Q: What does HSE give for a P vacancy with added F near the interface of Al2O3 on In-terminated InP(001) (2.0 Å into the InP from interface 1, the upper cation-terminated (001) face of InP against Al2O3) (remark: one site in one model; one charge is only metastable; includes a wider rearrangement of the stack; its depth differs with its charge; this method missed its lab check)?
A: The transition level above valence band of InP (0/-1) is 1.93 eV and the transition level above valence band of InP (0/-2) is 1.85 eV.